LDA run on Rh5Zn [P4/mmm], +0.8% biaxial strain in the (001) plane finished: electronic density of states near the Fermi level (within about 0.2 eV) = 1.219 states/eV per atom, E_strain = 1.744 meV/atom, average in-plane normal stress (+ tensile, − compressive) = 2.930 GPa
MACE-MPA-0 (machine-learned potential) run on Cr2Mn3Al [P4/mmm], +1.5% biaxial strain in the (001) plane finished: mean atomic volume = 12 Å³ per atom
r2SCAN run on ZnPbHgSnS4 [Pmm2] finished: highest Γ-point phonon frequency of the simulation cell = 273.3 cm^-1
B3PW91 run on chalcopyrite silver indium disulfide [I-42d] finished: theoretical bandgap = 1.7 eV; vs experiment: band gap = 1.87 eV (chalcopyrite, 300 K)
LDA run on Sc3Ir2Ga [P4/mmm] (remark: doubtful) finished: electronic density of states near the Fermi level (within about 0.2 eV) = 0.353 states/eV per atom
PBEsol on HSE06 bands + spin-orbit coupling run on CaMgTe2 [R-3m], -1.2% biaxial strain in the (0001) plane finished: isotropically averaged electron mobility μ_e at room temperature = 101.9 cm2/V·s, average electron mobility in the strained plane at room temperature = 86.78 cm2/V·s, μ_e at room temperature (⊥ strained plane) = 132.2 cm2/V·s, isotropically averaged hole mobility (T = 300 K) = 50.95 cm2/V·s, hole mobility at room temperature averaged over directions in the strained plane = 60.23 cm2/V·s, μ_h (300 K, perpendicular to the strained plane) = 32.42 cm2/V·s
PET-OMat-S+D3(BJ) (machine-learned potential) run on trirutile-type MgBi2O6 finished: lowest zone-centre optic mode frequency (negative when imaginary) = -123.2 cm^-1
r2SCAN run on Rb2TiCl2I4 [C2/m] finished: density ρ = 3.986 g/cm^3, mean distance to the closest neighbouring atom = 2.802 Å, unit-cell parameter a = 12.86 Å, cell length b = 8.033 Å, c lattice constant = 6.498 Å, lattice parameter β (conventional cell) = 98.15 °
optB88-vdW run on Sr2AgIn3 [Cm] finished: theoretical bandgap = 0.0 eV
MACE-MPA-0 (machine-learned potential) run on VRuTaO6 [P4_2nm] (remark: without LO-TO splitting) finished: highest-frequency Γ mode without LO–TO splitting = 752 cm^-1
PBEsol run on La2AgC [R-3m] finished: lowest zone-centre optic mode frequency (negative when imaginary) = 59.86 cm^-1
PET-OMat-S (machine-learned potential) run on spinel nickel orthogermanate, at 4 GPa (remark: without LO-TO splitting) finished: highest-frequency Γ mode without LO–TO splitting = 726 cm^-1
MACE-MPA-0 (machine-learned potential) run on HfZr2SiO8 [P-42m] finished: B_0 = 237 GPa
WC run on Mg6CuAg [I4/mmm] finished: electronic density of states near the Fermi level (within about 0.2 eV) = 0.325 states/eV per atom
rVV10 run on LiH2I [Pmmn] (remark: doubtful) finished: directionally averaged hole effective mass (harmonic mean) = 0.732 mₑ
r2SCAN run on Cd3HgS2Se2 [R3m] finished: lowest zone-centre optic mode frequency (negative when imaginary) = 22.84 cm^-1